Calculations on AuHK2O (space group P21/m, no. 11) with HSE06 yield a calculated band gap of 2.73 eV.
Calculations on Cl2MnO6Rb2V2 (space group Iba2, no. 45) with r²SCAN+U yield a rubidium electric field gradient (Vzz) of 2.02 ×10²¹ V/m², a rubidium electric field gradient (EFG) asymmetry parameter of 0.11, a Rb NQCC (absolute value) of 6.51 MHz, a highest nuclear quadrupole resonance frequency of rubidium of 3.26 MHz, a manganese electric field gradient (Vzz) of -8.37 ×10²¹ V/m² and a manganese electric field gradient (EFG) asymmetry parameter of 0.36.
With r2SCAN, we obtain for YPd2Au3 (space group Imm2) a product of resistivity and electron mean free path along the least favourable axis of 31.6 ×10⁻¹⁶ Ω m².
With r2SCAN, we obtain for Cu2O2ScSe2Y (space group P4mm, no. 99) (remark: elastically unstable) an elastic tensor component C11 of 194 GPa, an elastic tensor component C12 of 54.7 GPa, an elastic tensor component C13 of 58.4 GPa, an elastic tensor component C33 of 127 GPa, an elastic tensor component C44 of -6.9 GPa and an elastic tensor component C66 of 53.6 GPa.
With r2SCAN, we obtain for Ba2Ir2InSn3 (space group Cm) a shear elastic modulus of 29.4 GPa, a tensile modulus of 76.2 GPa, a ν of 0.30, a mass per unit volume of 8.77 g/cm^3, a bulk modulus of 58.8 GPa and a universal elastic anisotropy index of 0.87.
Calculations on Cs3Se6TbTm2 (space group C2/m, no. 12) with r²SCAN+rVV10 yield an electron band mass of 0.45 mₑ.
Calculations on Ag3Cl7Re (space group Cm, no. 8) with r²SCAN+rVV10 yield a magnitude of the spin contribution to the rhenium magnetic moment in the presence of SOC of 1.67 μ_B.
With r2SCAN, we obtain for Y4ZnSi3 (space group Pmm2) a nearest-neighbour bond length d(Zn–Si) of 2.50 Å, a minimum Si–Si interatomic distance of 2.52 Å, a nearest-neighbour bond length d(Y–Si) of 2.97 Å and a nearest-neighbour bond length d(Y–Zn) of 3.00 Å.
With r2SCAN, we obtain for KBeCmF6 (space group P21/m) a volume per atom of 14.0 Å³ per atom.
With r2SCAN, we obtain for the 193Ir Mössbauer spectrum of LaCoIrGe2 (space group I-4m2) an Ir isomer shift δ (vs. Ir metal) of 0.00 mm/s.
Calculations on BaC2O4·2H2O (space group P21/c, no. 14) with r²SCAN+rVV10 yield a shear elastic modulus of 17.6 GPa, a tensile modulus of 46.5 GPa, a ν of 0.32, a mass per unit volume of 3.17 g/cm^3, a bulk modulus of 42.7 GPa and a universal elastic anisotropy index of 0.83.
With r2SCAN, we obtain for Sr3LaAl3TaO12 (space group Cmmm) an occupation n_5d per La atom of 1.1, an occupied La 5d band centre relative to EF of -2.64 eV, an occupation n_4f per La atom of 0.2, an occupied La 4f band centre relative to EF of -1.62 eV, an occupation n_3p per Al atom of 0.7 and an occupied Al 3p band centre relative to EF of -3.82 eV.
Calculations on AuRuTe4 (space group P2/m, no. 10) with r²SCAN+rVV10 yield a reflectance at 450 nm of 46 %, a reflectance at 550 nm of 49 %, a reflectance at 633 nm of 51 % and a reflectance at 650 nm of 52 %.
Calculations on Al6AuGd2Si4 (space group R-3m, no. 166) with r2SCAN yield a magnitude of the spin contribution to the gadolinium magnetic moment in the presence of SOC of 7.05 μ_B and a net spin moment with SOC of 14.29 μB per formula unit.
Calculations on HfTiMn2Ir2Al2 (space group P-4m2) with r2SCAN yield an average Bader volume of Hf of 12.9 Å³, an average Bader volume of Ti of 9.6 Å³, an average Bader volume of Mn of 13.6 Å³, an average Bader volume of Ir of 27.8 Å³ and an average Bader volume of Al of 7.8 Å³.
With HSE06, we obtain for As2CrCuSr (space group I-4m2, no. 119) a calculated spin-resolved band gap (one channel) of 1.32 eV.